Simulation summary

According to scalar-relativistic CCSD(T), an isolated pair of neutral Ar and Cd atoms (lowest electronic state found, relative to the separate atoms) (remark: not checked against measurements) has an interaction energy (1.4 Å apart) of 29.58 eV, an interaction energy (1.5 Å apart) of 20.65 eV, an interaction energy (1.6 Å apart) of 14.49 eV, an interaction energy (1.8 Å apart) of 7.312 eV, an interaction energy (2 Å apart) of 3.837 eV and an interaction energy (2.2 Å apart) of 2.089 eV.
According to scalar-relativistic LDA, an isolated neutral Cu–Pb atom pair (lowest electronic state found, relative to the separate atoms) (remark: not checked against measurements) has an interaction energy (0.8 Å apart) of 504.5 eV and an interaction energy (0.9 Å apart) of 311.1 eV.
According to scalar-relativistic ωB97M-V, an isolated neutral Cl–Zr atom pair (lowest electronic state found, relative to the separate atoms) (remark: not checked against measurements) has an interaction energy (2 Å apart) of -3.720 eV.
According to scalar-relativistic LDA, an isolated neutral F–Ta atom pair (lowest electronic state found, relative to the separate atoms) (remark: not checked against measurements) has an interaction energy (0.5 Å apart) of 945.9 eV, an interaction energy (0.6 Å apart) of 511.2 eV and an interaction energy (0.7 Å apart) of 281.9 eV.
At the scalar-relativistic PBE0 level, an isolated pair of neutral Ca and Rh atoms (lowest electronic state found, relative to the separate atoms) (remark: not checked against measurements) shows an interaction energy (2 Å apart) of -1.587 eV.
At the scalar-relativistic LDA level, an isolated pair of neutral Sr and Mo atoms (lowest electronic state found, relative to the separate atoms) (remark: not checked against measurements) shows an interaction energy (1.4 Å apart) of 32.46 eV, an interaction energy (1.5 Å apart) of 20.11 eV, an interaction energy (1.6 Å apart) of 12.10 eV, an interaction energy (1.8 Å apart) of 3.830 eV, an interaction energy (2 Å apart) of 1.004 eV and an interaction energy (2.2 Å apart) of 0.116 eV.
According to scalar-relativistic CCSD(T), an isolated neutral F–K atom pair (lowest electronic state found, relative to the separate atoms) (remark: not checked against measurements) has an interaction energy (0.9 Å apart) of 50.79 eV, an interaction energy (1 Å apart) of 31.97 eV, an interaction energy (1.1 Å apart) of 20.77 eV, an interaction energy (1.2 Å apart) of 13.39 eV, an interaction energy (1.3 Å apart) of 7.934 eV and an interaction energy (1.4 Å apart) of 3.775 eV.
According to scalar-relativistic MP2, an isolated neutral B–O atom pair (lowest electronic state found, relative to the separate atoms) (remark: not checked against measurements) has an interaction energy (0.05 Å apart) of 8368.0 eV, an interaction energy (0.07 Å apart) of 5372.3 eV, an interaction energy (0.1 Å apart) of 3243.1 eV, an interaction energy (0.125 Å apart) of 2299.1 eV, an interaction energy (0.15 Å apart) of 1695.5 eV and an interaction energy (0.2 Å apart) of 994.7 eV.
According to scalar-relativistic r²SCAN, an isolated neutral Au–Tl atom pair (lowest electronic state found, relative to the separate atoms) (remark: not checked against measurements; lacks spin-orbit coupling, which matters here) has an interaction energy (2 Å apart) of 1.775 eV, an interaction energy (2.2 Å apart) of -1.556 eV and an interaction energy (2.4 Å apart) of -2.798 eV.
At the scalar-relativistic LDA level, an isolated neutral P–Re atom pair (lowest electronic state found, relative to the separate atoms) (remark: not checked against measurements) shows an interaction energy (0.6 Å apart) of 856.6 eV, an interaction energy (0.7 Å apart) of 504.4 eV and an interaction energy (0.8 Å apart) of 308.5 eV.
At the scalar-relativistic Hartree-Fock level, an isolated neutral Xe–Pt atom pair (lowest electronic state found, relative to the separate atoms) (remark: not checked against measurements; lacks spin-orbit coupling, which matters here) shows an interaction energy (1.2 Å apart) of 144.9 eV, an interaction energy (1.3 Å apart) of 93.68 eV, an interaction energy (1.4 Å apart) of 60.96 eV, an interaction energy (1.5 Å apart) of 39.82 eV, an interaction energy (1.6 Å apart) of 26.02 eV and an interaction energy (1.8 Å apart) of 10.98 eV.
According to scalar-relativistic CCSD(T), an isolated neutral Cl–Cd atom pair (lowest electronic state found, relative to the separate atoms) (remark: not checked against measurements) has an interaction energy (0.3 Å apart) of 5771.3 eV, an interaction energy (0.35 Å apart) of 3970.5 eV, an interaction energy (0.4 Å apart) of 2774.9 eV, an interaction energy (0.5 Å apart) of 1483.2 eV, an interaction energy (0.6 Å apart) of 869.7 eV and an interaction energy (0.7 Å apart) of 522.9 eV.